{"formula": "Ti3MoSi3Ge", "sg": "Pmm2, orthorhombic", "case": "-2.4% biaxial strain in the (001) plane", "xc": "PBEsol", "distance from Ge to its farthest first-shell neighbor [angstrom]": 2.904, "perpendicular strain ε⊥ along the (001) normal [%]": 2.845}
{"formula": "ordered Ge0.3125Si0.6875", "sg": "Pm, monoclinic", "case": "+0.5% biaxial strain in the (001) plane", "xc": "r2SCAN", "distance from Ge to its farthest first-shell neighbor [angstrom]": 2.433, "perpendicular strain ε⊥ along the (001) normal [%]": -0.193}
{"formula": "ordered Ge0.5Si0.5O2", "sg": "C222_1, orthorhombic", "xc": "PBEsol", "distance from Ge to its farthest first-shell neighbor [angstrom]": 1.761}
{"formula": "SnSi5Ge6", "sg": "Pmm2, orthorhombic", "case": "-0.5% uniaxial strain along [100]", "xc": "PBEsol", "distance from Ge to its farthest first-shell neighbor [angstrom]": 2.609, "strain averaged over the two transverse directions [%]": 0.102}
{"formula": "GeSi11", "sg": "Cm, monoclinic", "case": "+1.2% biaxial strain in the (001) plane", "xc": "PBE", "distance from Ge to its farthest first-shell neighbor [angstrom]": 2.444, "perpendicular strain ε⊥ along the (001) normal [%]": -0.707}
{"formula": "ordered Ge1.5Si1.5N4", "sg": "C2, monoclinic", "case": "+3% biaxial strain in the (100) plane", "xc": "PBEsol", "distance from Ge to its farthest first-shell neighbor [angstrom]": 1.880, "perpendicular strain ε⊥ along the (100) normal [%]": -3.358}
{"formula": "Na2MgGeO4", "sg": "C2/m", "case": "-3% biaxial strain in the (001) plane", "xc": "PBEsol", "distance from Ge to its farthest first-shell neighbor [angstrom]": 1.956, "perpendicular strain ε⊥ along the (001) normal [%]": 1.367}
{"formula": "ordered Sn1.5Si1.5Ge2C", "sg": "Pmm2, orthorhombic", "case": "-2% biaxial strain in the (100) plane", "xc": "r2SCAN", "distance from Ge to its farthest first-shell neighbor [angstrom]": 2.554, "perpendicular strain ε⊥ along the (100) normal [%]": 1.815}
{"formula": "ordered Sn0.5Ge0.5Se0.5Te0.5", "sg": "Pm, monoclinic", "case": "at 0.5 GPa", "xc": "rev-vdW-DF2", "distance from Ge to its farthest first-shell neighbor [angstrom]": 2.798, "volumetric strain [%]": -1.742}
{"formula": "CoNi3Ge2Si2", "sg": "Pm", "case": "-0.75% biaxial strain in the (001) plane", "xc": "PBE", "distance from Ge to its farthest first-shell neighbor [angstrom]": 2.697, "perpendicular strain ε⊥ along the (001) normal [%]": 0.733}
{"formula": "Si2GeC", "sg": "Cm, monoclinic", "case": "at 4 GPa", "xc": "PBEsol", "distance from Ge to its farthest first-shell neighbor [angstrom]": 2.374, "volumetric strain [%]": -3.255}
{"formula": "Sn2GeSiO8", "sg": "Cmmm", "case": "-2.4% uniaxial strain along [001]", "xc": "PBEsol", "distance from Ge to its farthest first-shell neighbor [angstrom]": 1.935, "strain averaged over the two transverse directions [%]": 0.804}
{"formula": "Ge4SSe3", "sg": "Pmm2", "xc": "rev-vdW-DF2", "distance from Ge to its farthest first-shell neighbor [angstrom]": 2.828}
{"formula": "Ge2SiN4", "sg": "Cc, monoclinic", "case": "+3% biaxial strain in the (100) plane", "xc": "PBEsol", "distance from Ge to its farthest first-shell neighbor [angstrom]": 1.885, "perpendicular strain ε⊥ along the (100) normal [%]": -2.146}
{"formula": "ordered Sn1.5Ge1.5N4", "sg": "Pm, monoclinic", "case": "-2% biaxial strain in the (001) plane", "xc": "PBEsol", "distance from Ge to its farthest first-shell neighbor [angstrom]": 1.889, "perpendicular strain ε⊥ along the (001) normal [%]": 1.577}
{"formula": "ordered Ge1.5Si1.5C", "sg": "Pmm2, orthorhombic", "xc": "PBEsol", "distance from Ge to its farthest first-shell neighbor [angstrom]": 2.402}